TaNbCo3Ga in P-6m2, -2.4% uniaxial strain along [0001]; DFT (PBE); density of states within about 0.4 eV of the Fermi level: 1.232 states/eV per atom; energy relative to the unstrained cell: 6.868 meV/atom; uniaxial stress, positive in tension: -6.848 GPa
WRe3S4Te4 in R3m; DFT (PBEsol) (remark: doubtful); density of states within about 0.4 eV of the Fermi level: 0.247 states/eV per atom
Ti3ZrSi8 in C222, no. 21, (001)-plane biaxial strain: +1.5%; RPBE; density of states within about 0.4 eV of the Fermi level: 0.374 states/eV per atom
W5GeSi2 in Ima2, -1.2% biaxial strain in the (100) plane; DFT (PBEsol) (remark: doubtful: the average over energy may be far from the value at the Fermi level itself, and can even change the other way); density of states within about 0.4 eV of the Fermi level: 0.581 states/eV per atom
VTaN2 in P-6, no. 174; DFT (PBEsol); density of states within about 0.4 eV of the Fermi level: 0.234 states/eV per atom
Au3Cu3Sn5Bi in P3m1, +2.4% biaxial strain in the (0001) plane, other dimensions held; DFT (r2SCAN); density of states within about 0.4 eV of the Fermi level: 0.366 states/eV per atom; energy relative to the unstrained cell: 13.14 meV/atom; mean in-plane stress, positive in tension: 4.110 GPa
AlMg10As in Amm2, no. 38; PBE+D3(BJ); density of states within about 0.4 eV of the Fermi level: 0.389 states/eV per atom
NbTi2N3 in Pmmm, no. 47, strained +2.25% in shear between [001] and [010]; DFT (PBEsol); density of states within about 0.4 eV of the Fermi level: 0.425 states/eV per atom; energy relative to the unstrained cell: 2.245 meV/atom; shear stress: 3.228 GPa
NbMg14Ca in P-6m2, no. 187; rev-vdW-DF2; density of states within about 0.4 eV of the Fermi level: 0.616 states/eV per atom
Ti3NbO8 in P2/m, no. 10, +2% equibiaxial strain in (010), other strain components zero; DFT (PBE) (remark: doubtful); density of states within about 0.4 eV of the Fermi level: 0.354 states/eV per atom
La2CoIn5Ga5 in I-4m2, +0.5% biaxial strain in the (100) plane; DFT (PBE); density of states within about 0.4 eV of the Fermi level: 0.397 states/eV per atom; energy relative to the unstrained cell: 0.284 meV/atom; mean in-plane stress, positive in tension: 0.361 GPa
AuInTe2 in P-6m2; PBE+D4; density of states within about 0.4 eV of the Fermi level: 0.506 states/eV per atom
ZnCuMn2 in P4/mmm, no. 123, in the Mn2AuZn lattice; DFT (PBEsol); density of states within about 0.4 eV of the Fermi level: 0.687 states/eV per atom; largest spin moment on one atom: 3.522 μB
Ni3CoSi8 in Cmmm, no. 65, uniaxial strain ∥ [010]: -0.8%; DFT (r2SCAN); density of states within about 0.4 eV of the Fermi level: 0.154 states/eV per atom; energy relative to the unstrained cell: 0.398 meV/atom; uniaxial stress, positive in tension: -1.164 GPa
MoWN2 in Cc, no. 9, +1.5% equibiaxial strain in (010), other strain components zero; DFT (r2SCAN); density of states within about 0.4 eV of the Fermi level: 0.321 states/eV per atom; energy relative to the unstrained cell: 12.15 meV/atom; mean in-plane stress, positive in tension: 12.62 GPa
VTi2HfO8 in Cmmm, no. 65, (010)-plane biaxial strain: -1.6%; DFT-LDA (remark: doubtful: the average over energy may be far from the value at the Fermi level itself, and can even change the other way); density of states within about 0.4 eV of the Fermi level: 0.290 states/eV per atom; spin polarisation near the Fermi level: 71.92 %
LuSbBi in C2, no. 5; rSCAN; density of states within about 0.4 eV of the Fermi level: 0.335 states/eV per atom
Cr4AlCuS8 in F-43m, no. 216; DFT (PBEsol) (remark: doubtful); density of states within about 0.4 eV of the Fermi level: 0.134 states/eV per atom; spin polarisation near the Fermi level: 28.30 %
Mo2S2SeTe in P3m1; DFT (r2SCAN); density of states within about 0.4 eV of the Fermi level: 0.068 states/eV per atom
NbSi2C3 in P3m1, no. 156; DFT (PBEsol); density of states within about 0.4 eV of the Fermi level: 0.303 states/eV per atom
BiAgZn2O4 in Pmc2_1, no. 26; DFT (PBEsol); density of states within about 0.4 eV of the Fermi level: 0.308 states/eV per atom
RuCu3Al8 in C222, +1% biaxial strain in the (010) plane; DFT-LDA; density of states within about 0.4 eV of the Fermi level: 0.406 states/eV per atom; mean in-plane stress, positive in tension: 1.628 GPa
VHfO4 in Pc, no. 7, AFM, alternating (001) planes; RPBE; density of states within about 0.4 eV of the Fermi level: 0.348 states/eV per atom; largest spin moment on one atom: 0.843 μB
MoSnSe4 in P-3m1, no. 164; RPBE; density of states within about 0.4 eV of the Fermi level: 0.272 states/eV per atom
Ti8CN3 in C222, no. 21, +3% equibiaxial strain in (001), other strain components zero; DFT (PBE); density of states within about 0.4 eV of the Fermi level: 0.528 states/eV per atom
Ti2GeSi3 in C222, no. 21; WC; density of states within about 0.4 eV of the Fermi level: 0.370 states/eV per atom
NbSnS2Se2 in P3m1, no. 156; r2SCAN+D3(BJ) (remark: doubtful); density of states within about 0.4 eV of the Fermi level: 0.461 states/eV per atom
Bi3In5 in I4/mcm, no. 140, at 4 gigapascals; DFT (r2SCAN); density of states within about 0.4 eV of the Fermi level: 0.425 states/eV per atom
Ti5SiC6 in P31m, no. 157; DFT-LDA; density of states within about 0.4 eV of the Fermi level: 0.119 states/eV per atom
TiWMoRuO8 in Pm, no. 6, in the HfMoWTiO8 lattice; AM05; density of states within about 0.4 eV of the Fermi level: 0.471 states/eV per atom
AlMg14Sb in P-6m2, no. 187; DFT (PBEsol); density of states within about 0.4 eV of the Fermi level: 0.408 states/eV per atom
Sn2Au3Pd in C2/m, no. 12, (001)-plane biaxial strain: +0.75%; DFT (PBE); density of states within about 0.4 eV of the Fermi level: 0.388 states/eV per atom; energy relative to the unstrained cell: 0.393 meV/atom; mean in-plane stress, positive in tension: 0.388 GPa